ωB97X-D3(BJ) predicts that the transition state of the gas-phase silylation Ga(CH3)3 + Si2Cl6 → Ga(SiCl3)(CH3)2 + SiCl3CH3 (singlet path) has a length of the forming Si–C bond of 2.23 angstrom and a Mayer bond order of the forming Si-C bond of 0.56.
ωB97X-D3(BJ) gives the reactant complex of the gas-phase reaction Ru(C2H5)Cp(CO)2 + Si(NH2)(OSiH3)3 → Ru(NH2)Cp(CO)2 + Si(OSiH3)3(CH2CH3) (singlet; second reactant: a molecular model of an amino group on oxide; surface modeled: silicon oxynitride) a Si–C separation for the bond created by the reaction of 5.50 angstrom and a MBO(Si–C) for the bond formed during the reaction of 0.00.
B3LYP-D4/C-PCM gives the intermediate in the aqueous cleavage of the Si-C bond of Si(OSiH3)(OH)2-CH3 (a cluster model of a low-k organosilicate) by water (helped by ethylenediamine) (3 further explicit waters, etchant at 1 mol/L, associative path; at this point: adduct) a Si–C distance to the leaving group of 1.883 angstrom.
ωB97X-D3(BJ) gives the transition state of the gas-phase ligand exchange AlH(CH3CH(CH3)O)(CH3) + SiH4 → AlH2(CH3CH(CH3)O) + SiH3CH3 (singlet path) a length of the forming Si–C bond of 2.23 angstrom and a Mayer bond order of the forming Si-C bond of 0.54.
B3LYP-D4/C-PCM predicts that the third transition state in the aqueous cleavage of the Si-C bond of SiF3-CH2F (a cluster model of a low-k film, as made or after a plasma) by F⁻ (3 further explicit waters, etchant at 1 mol/L, associative path; at this point: Si-C breaks and H transfer) has a Si–C distance to the leaving group of 2.325 angstrom and a magnitude of the imaginary frequency ν‡ of 1544 cm^-1.
B3LYP-D4/C-PCM gives the second intermediate in the aqueous cleavage of the Si-C bond of SiF3-C(SiH3)3 (a cluster model of SiC or SiCO) by HF2⁻ (3 further explicit waters, etchant at 1 mol/L, associative path; at this point: adduct) a Si–C distance to the leaving group of 1.982 angstrom.
ωB97X-D3(BJ) predicts that the transition state for the gas-phase ligand-exchange reaction SiHCl(CH3)2 + BH3 → SiH2ClCH3 + BH2CH3 (singlet pathway) has a Si-C distance (breaking bond) of 2.29 angstrom, a Si-C Mayer bond order (breaking bond) of 0.38, a B-H distance (breaking bond) of 1.25 angstrom, a B-H Mayer bond order (breaking bond) of 0.49, a length of the forming Si–H bond of 1.67 angstrom and a Mayer bond order of the forming Si-H bond of 0.44.